DFT results

Y2Pt4PbGa (P-3m1, trigonal) by HSE06 -> density of states within about 0.2 eV of the Fermi level 0.433 states/eV per atom